Simulation summary

Compound, Space group, Theory, Computed lowest direct bandgap [eV]
rhombohedral SrCaAsBr, R3m, r²SCAN, 1.940